Computed values

## InAl3As4 (P-43m), Nb on Al's site, an ordered alloy
HSE06 results
emission width at 300 K (electron capture at charge +1): 0.22 eV

## rutile GeO2 (P42/mnm), La_{Ge}
DD-RSH-CAM results
remark: a charge may not be stable; this method missed its lab check on levels
emission width at 300 K (electron capture at charge 0): 0.86 eV

## MgZn3Se4 (P-43m), P_{Zn}, an ordered alloy
DD-RSH-CAM results
emission width at 300 K (hole capture at charge 0): 0.55 eV

## stibnite Sb2S3 (Pnma), C on Sb's site, on the 4c site with 5 S neighbours at a mean 2.70 Å
HSE06 results
remark: a charge may not be stable; not checked against measurements
emission width at 300 K (hole capture at charge -1): 0.33 eV

## Ga3AlP4 (P-43m), Co_{Al}, an ordered alloy
HSE06 results
remark: this method missed its lab check on levels
emission width at 300 K (electron capture at charge 0): 0.23 eV

## InAlP2 (P-4m2), Ti_{Al}
HSE06 results
remark: this method missed its lab check on levels
emission width at 300 K (electron capture at charge +1): 0.27 eV

## GaAl3P4 (P-43m), Pt_{Al}, an ordered alloy
HSE06 results
emission width at 300 K (hole capture at charge -1): 0.27 eV

## YAG (Y3Al5O12) (Ia-3d), Cr_{Y}
HSE06 results
remark: this method missed its lab check on levels
emission width at 300 K (hole capture at charge -1): 0.78 eV

## Al4Sb3As (P-43m), Ti on Al's site, an ordered alloy
DD-RSH-CAM results
remark: this method missed its lab check on levels
emission width at 300 K (hole capture at charge -1): 0.19 eV

## Ga7AlAs8 (F-43m), Mo on Ga's site, an ordered alloy, on the 4a site with 4 As neighbours at a mean 2.46 Å
HSE06 results
emission width at 300 K (hole capture at charge 0): 0.23 eV

## cubic SrTiO3 (Pm-3m), Rh_{Ti}
DD-RSH-CAM results
emission width at 300 K (electron capture at charge 0): 0.71 eV